Simulation summary

When a Ga atom (bonded to 4 O; 3.59 Å from the defect) at an O vacancy with one H 2.8 Å away (charge -1; as H on metal; the missing O was bonded to 2 Ga and 1 Zn; the metals nearest to the vacant site are Ga at 1.5 Å, Ga at 1.5 Å, Zn at 2.6 Å, Ga at 3.5 Å and Zn at 3.5 Å) in non-crystalline Ga-Zn oxide of metal composition Ga:Zn = 2:1 is calculated with r2SCAN (remark: such values missed their lab check; a learned potential made the glass; metals trap two of the electrons), the ⁷¹Ga C_Q is -30.0 MHz and the asymmetry η_Q of the quadrupole coupling tensor is 0.88. We ran r2SCAN on a Ga atom (bonded to 5 O; 3.97 Å from the defect) at interstitial H (charge -1; as H on metal; nearest metals Ga at 1.5 Å, Ga at 2.6 Å, Ga at 3.4 Å, Ga at 3.4 Å and Ga at 3.5 Å) in amorphous Ga2O3 (remark: such values missed their lab check; a learned potential made the glass; usually not the lowest form at this charge; the sign means little, as η is near 1) and found that its ⁷¹Ga C_Q is 6.6 MHz and its asymmetry η_Q of the quadrupole coupling tensor is 0.98. We ran HSE06 on r2SCAN geometries on a Ga atom (bonded to 5 O; 3.20 Å from the defect) at interstitial H (charge -1; as H on metal; nearest metals In at 1.9 Å, In at 2.2 Å, In at 2.7 Å, In at 2.8 Å and Ga at 2.9 Å) in amorphous mixed oxide of indium, gallium and zinc in the atomic proportions 3:2:1 (remark: such values missed their lab check; a learned potential made the glass; usually not the lowest form at this charge) and found that its ⁷¹Ga C_Q is 15.8 MHz. We ran r2SCAN on a Ga atom (bonded to 4 O; 3.82 Å from the defect) at an O vacancy holding two H (charge +2; as one H on metal and a hydroxyl; the missing O was bonded to 3 Ga; nearest metals Ga at 1.8 Å, Ga at 1.8 Å, Ga at 2.5 Å, Ga at 3.3 Å and Ga at 3.4 Å) in non-crystalline Ga-Zn oxide of metal composition Ga:Zn = 5:1 (remark: such values missed their lab check; a learned potential made the glass) and found that its ⁷¹Ga C_Q is -20.8 MHz and its asymmetry η_Q of the quadrupole coupling tensor is 0.56. We ran HSE06 on r2SCAN geometries on a Ga atom (bonded to 4 O; 3.69 Å from the defect) at an O vacancy holding one H (charge -1; as H on metal; the missing O was bonded to 2 Ga and 1 Zn; nearest metals Ga at 1.9 Å, Zn at 2.1 Å, Ga at 2.6 Å, Zn at 3.0 Å and Zn at 3.1 Å) in non-crystalline Ga-Zn oxide of metal composition Ga:Zn = 1:1 (remark: such values missed their lab check; a learned potential made the glass; metals trap two of the electrons) and found that its ⁷¹Ga C_Q is -16.3 MHz. When a Ga atom (neighbours O at 1.84, 1.87 and 1.88 Å; H at 1.55 Å; nearest metal Zn at 3.04 Å; 1.55 Å from the defect) at interstitial H (charge -1; as H on metal; nearest metals Ga at 1.6 Å, Zn at 1.9 Å, Zn at 3.1 Å, In at 3.2 Å and In at 3.3 Å) in amorphous In-Ga-Zn oxide (In:Ga:Zn = 2:1:3) is calculated with r2SCAN (remark: such values missed their lab check; a learned potential made the glass; usually not the lowest form at this charge; includes a lasting rearrangement of the glass), the ⁷¹Ga C_Q is -16.5 MHz and the asymmetry η_Q of the quadrupole coupling tensor is 0.13. We ran LAK on r2SCAN geometries on a Ga atom (neighbours O at 1.78, 1.85, 1.91 and 1.96 Å; nearest metal In at 3.10 Å; 1.64 Å from the defect) at an O vacancy (charge +2; the missing O was bonded to 3 Ga; nearest metals Ga at 1.6 Å, Ga at 2.4 Å, Ga at 3.1 Å, In at 3.3 Å and Ga at 3.6 Å) in non-crystalline In-Ga oxide of metal composition In:Ga = 1:5 (remark: such values missed their lab check; a learned potential made the glass; includes a lasting rearrangement of the glass) and found that its ⁷¹Ga C_Q is 33.5 MHz and its asymmetry η_Q of the quadrupole coupling tensor is 0.70. When a Ga atom (bonded to 4 O; 3.99 Å from the defect) at an O vacancy (charge +2; the missing O was bonded to 2 Ga and 1 Zn; nearest metals Ga at 2.1 Å, Ga at 2.4 Å, Ga at 2.8 Å, Ga at 3.0 Å and Zn at 3.2 Å) in amorphous mixed oxide of indium, gallium and zinc in the atomic proportions 1:4:1 is calculated with r2SCAN (remark: such values missed their lab check; a learned potential made the glass), the ⁷¹Ga C_Q is -17.0 MHz and the asymmetry η_Q of the quadrupole coupling tensor is 0.84.